DFT results

compound  symmetry  method  result
Sr4As2Te  Fd-3m  r2SCAN with spin–orbit coupling  r2SCAN gap with the coupling 1.54 eV
Sm2BiO2  I4/mmm  r2SCAN  bulk modulus 73 GPa
Ti2Al3  P4/m  r2SCAN  unscreened plasma energy of free electrons 3.30 eV; least unscreened plasma energy over polarisations 3.06 eV; lowest plasmon 16.79 eV; sunlight absorbed by an opaque piece 43 %; daylight through a 10 nm film 24 %; width of hyperbolic range 0.00 eV
NaTl3Cu4Te2O12  C2/m  r2SCAN  bulk modulus 68 GPa
Ta7(P2O7)8  P-1  r2SCAN  net spin moment (with spin-orbit coupling) 2.86 μB per formula unit
V3IrPt2  P4/mmm  r2SCAN  states at the Fermi level 0.67 per eV per atom
Gd2YPt2CuIn3  Amm2  r2SCAN  theoretical band gap 0.00 eV
HfMn2Si2  I4/mmm  r2SCAN  field gradient Vzz (Hf) -8.37 ×10²¹ V/m²; field gradient's asymmetry (Hf) 0.00; quadrupole coupling size (Hf) 682 MHz; highest NQR line (Hf) 146 MHz; field gradient Vzz (Mn) 3.24 ×10²¹ V/m²; field gradient's asymmetry (Mn) 0.00
Ag2CuPtO4  P2/m  r2SCAN+U  net magnetic moment 0.00 μB per atom
SrReF6  Fm-3m  HSE06  theoretical band gap 4.10 eV
LaCmCl6  P-6  HSE06  theoretical least direct gap 5.65 eV; theoretical band gap with spin-orbit coupling 5.28 eV
CaYAg  I4mm  r2SCAN  electrons per atom (filled shells, Y 4d) 2.2; band centre from the Fermi level (filled shells, Y 4d) -1.25 eV; electrons per atom (filled shells, Ag 4d) 9.8; band centre from the Fermi level (filled shells, Ag 4d) -5.17 eV
NaVO2(IO3)2·H2O  P21  r2SCAN+rVV10  theoretical band gap 3.27 eV
Na2TlAg3Br6  C2/m  r2SCAN+rVV10 shifted to the HSE06 gap  refractive index at long wavelengths 2.07; electronic permittivity 4.30; refractive index at 589 nm 2.15; birefringence at long wavelengths 0.032; birefringence at 589 nm 0.040; Abbe number 18
hcp Ir  P63/mmc  r2SCAN  permittivity at 633 nm (ε1) -7.1; permittivity at 633 nm (ε2) 29
TiRh2Cd  P4/mmm  r2SCAN  states at the Fermi level per eV per atom of its element (Ti 3d) 0.22; states at the Fermi level per eV per atom of its element (Rh 4d) 0.18; states at the Fermi level per eV per atom of its element (Cd 4d) 0.002